HSE06 on r2SCAN geometries gives an O atom (bonded to 3 In and 1 Ga at 1.92 to 2.32 Å) in amorphous In-Ga-Zn oxide (In:Ga:Zn = 3:2:1) (defect-free, quenched sample 1) (remark: such values missed their lab check; a learned potential made the glass) a quadrupole coupling C_Q of ¹⁷O of -1.84 MHz.

DFT-r2SCAN predicts that the hydrogen interstitial in tungsten (space group Pm-3n) (most stable site, H next to 4 W, H taken from H2 gas) has a solution energy (without zero-point energy) of 0.53 eV and a solution energy (with zero-point energy) of 0.63 eV.

DFT-r2SCAN gives the 13 O atoms (those within 4 Å of the defect) at an O vacancy (charge +2; the missing O was bonded to 1 In, 1 Ga and 1 Zn; nearest metals In at 2.1 Å, Zn at 2.2 Å, Ga at 2.4 Å, Zn at 2.9 Å and Zn at 3.0 Å) in non-crystalline InGaZnO4 (remark: not checked against measurements; a learned potential made the glass; without the cell's charged background, about 0.2 eV higher per unit of positive charge) a mean initial-state O 1s binding-energy shift (relative to the same atoms without the defect) of 0.02 eV.

r2SCAN+rVV10//rev-vdW-DF2 gives the reaction SiICH2CHCH2* → CH2CHCH2* + SiI* on Si-terminated PtSi(011) (axes b < a < c) (remark: the same calculation in rev-vdW-DF2 missed its lab check) an activation barrier from the adsorbed reactant of 0.79 eV.

r2SCAN+rVV10 predicts that charge-compensated Al/Ce co-doped polar orthorhombic Hf0.5Zr0.5O2 (Pca2_1) with Al on 6.25% and Ce on 3.12% of cation sites and vacancies on 1.56% of O sites (stress-free, one quasi-random Zr15Hf14Al2CeO63 cell) has a mean static permittivity (at fixed strain) of 24.3, a static permittivity along the long axis a (at fixed strain) of 20.3, a static permittivity along b (at fixed strain) of 25.7 and a static permittivity along the polar axis c (at fixed strain) of 26.8.

RPBE on rescaled rev-vdW-DF2 geometries gives a single Ga_Si defect in the first atomic layer of Co/Si-terminated CoSi(100) (remark: the same calculation in rev-vdW-DF2 missed its lab check on pure metals) a segregation energy (from the like site 4.4 Å deep, negative if this site is favored) of -0.47 eV.

HISS predicts that three-coordinated Si defect (2 × Si, 1 × O neighbors) near the interface of Si(001) with Al2O3 (0.6 Å into the Si from interface 1, the upper (001) face of Si against Al2O3, total charge +1, reaction: Si-H + H on an anion → bare Si + H2) (remark: one path at one site in one model; the same calculation in HSE06 missed its lab check) has an energy of the initial state relative to the neutral dangling bond alone, H2 in the gas and a hole at the valence edge of Si of -1.90 eV and an energy of the transition state relative to the neutral dangling bond alone, H2 in the gas and a hole at the valence edge of Si of -0.53 eV.

HSE06//r2SCAN+rVV10 predicts that the removal of one surface atom as SiF(g) on Si0.5Ge0.5(100)-(2×1), initially with one H on each dimer atom, in which 1.6 H per nm² have been swapped for F (1.23 nm² cell) (remark: not checked against measurements; an upper bound; one random arrangement of the alloy) has a removal energy (at the easiest site found, with any ligands taken from the surface) of 5.52 eV.

r2SCAN ΔSCF gives an O atom (neighbours Ga at 1.89 Å (which has 5 O), In at 2.06 Å (6 O), In at 2.25 Å (5 O)) in a-In–Ga–Zn–O with cation ratio In:Ga:Zn = 2:2:1 (defect-free, quenched sample 6) (remark: not checked against measurements; a learned potential made the glass) a core-level O 1s binding-energy shift (relative to its element's mean in the defect-free film) of -0.24 eV.

PBEsol ΔSCF on r2SCAN+rVV10 geometries gives a Si atom (bonded to 2 N and 2 C) of intact adsorbed SiMe2(NMe2)2 on uncovered (0001) face of ruthenium (coverage 0.99 per nm²) (remark: not checked against measurements; the hole is probably overscreened in this small cell) a core-level Si 2p3/2 binding-energy shift (relative to Si bonded to 2 N and 2 C in gaseous SiMe2(NMe2)2, after adding the adsorbate-free surface's work function) of 1.05 eV.

scalar-relativistic ωB97M-V predicts that an isolated pair of neutral Na and Sc atoms (lowest electronic state found, relative to the separate atoms) (remark: not checked against measurements) has an interaction energy (0.4 Å apart) of 1057.9 eV, an interaction energy (0.45 Å apart) of 766.2 eV, an interaction energy (0.5 Å apart) of 558.2 eV, an interaction energy (0.6 Å apart) of 314.0 eV, an interaction energy (0.7 Å apart) of 191.5 eV and an interaction energy (0.8 Å apart) of 125.7 eV.

DFT (LDA) predicts that a stack of α-In2Se3 (fourfold side up), α-In2Se3 (fourfold side down) and α-In2Se3 (fourfold side down) (bottom to top) in AcBbA BaAcB AbBcA stacking (sites lettered from the bottom, anions in capitals) (remark: not checked against measurements; rough, as the gap is nearly or fully closed) has a spacing between the facing atomic planes of layers 1 and 2 (from the bottom) of 2.959 Å and a spacing between the facing atomic planes of layers 2 and 3 (from the bottom) of 2.853 Å.

PBE0-D3(BJ)//ωB97X-D3(BJ) predicts that the gas-phase dissociative ionization e⁻ + GeO(OH) → GeO⁺ + OH + 2 e⁻ (remark: not checked against measurements) has a thermochemical threshold energy at 0 K of 12.44 eV.

r2SCAN+rVV10 predicts that wurtzite AlN with B on 16.7% of the cation sites ((0001) film at +1% biaxial strain, one quasi-random Al40B8N48 cell) (remark: not checked against measurements) has a longitudinal sound speed along c at open circuit of 11.14 km/s.

DFT-r2SCAN gives gallium-site germanium adjacent to an oxygen self-interstitial in β-gallium(III) oxide (space group C2/m) (in its lowest form at each charge) (remark: not checked against measurements) a relaxation volume (charge -1, Fermi level at the valence band top) of 10.9 Å³, a relaxation volume (charge -1, Fermi level at the conduction band bottom) of 3.7 Å³, a slope of the formation energy with tensile biaxial strain in the (001) plane (charge -1, Fermi level at the valence band top) of -169 meV/% and a slope of the formation energy with tensile strain under uniaxial stress along [100] (charge -1, Fermi level at the valence band top) of -3 meV/%.

HSE06 on r2SCAN geometries predicts that an H atom (neighbours In at 1.84 Å (which has 4 O), In at 2.16 Å (4 O), In at 2.35 Å (5 O), In at 2.41 Å (5 O); nearest O at 2.50 and 2.56 Å) at an O vacancy holding two H (charge +2; as one H on metal and a hydroxyl; the missing O was bonded to 4 In; nearest metals In at 1.9 Å, In at 2.2 Å, In at 2.3 Å, In at 2.3 Å and Zn at 3.5 Å) in amorphous In-Zn-O with In:Zn = 1:1 (remark: such values missed their lab check, which had only other elements; a learned potential made the glass) has a quadrupole coupling C_Q of ²H of 0.038 MHz and a field-gradient asymmetry η of 0.10.